First-principles data

LaNiSiN in P4/nmm, neutral La vacancy, 32-atom cell; r2SCAN; density of states N(E) averaged over approximately EF ± 0.4 eV 0.424 states/eV per atom